DFT results

| compound | case | theory | remark | log10(uptake rate on Cl-terminated Si / uptake rate on SiO₂) at 150 °C (lower bound) | log10(uptake rate on Cl-terminated Si / uptake rate on SiO₂) at 250 °C (lower bound) | log10(uptake rate on Cl-terminated Si / uptake rate on SiO₂) at 350 °C (lower bound) | upper limit at 150 °C of log10(uptake rate on Cl-terminated Si / uptake rate on SiO₂) | upper limit at 250 °C of log10(uptake rate on Cl-terminated Si / uptake rate on SiO₂) | upper limit at 350 °C of log10(uptake rate on Cl-terminated Si / uptake rate on SiO₂) |
|---|---|---|---|---|---|---|---|---|---|
| Si(100)-(2×1), with one Cl on each dimer atom versus amorphous SiO2 with 4.1 OH per nm² | initial uptake of HfCl4 with no inhibitor, precursor at 10 Pa | transition-state theory on optB88-vdW//r2SCAN+rVV10 (no better than guessing on published processes) | r2SCAN+rVV10 missed its lab check on sticking probabilities; first steps on ideal surfaces, not a film's selectivity; one patch of a glass that a learned potential made; the limits are for a further step that takes 1 s or no time; the slab has a lower form; this approach missed its lab check on selectivity; uptake on Cl-terminated Si is rough | -37.4 | -33.4 | -30.5 | -27.4 | -23.1 | -20.1 |